Calculated properties

According to DFT (PBEsol), Cd3ZnS2Te2 in #156 has a volume of 27.7 Å³ per atom.
At the DFT (PBEsol) level, Sc4GaN5 in #71 shows a volume of 10.8 Å³ per atom.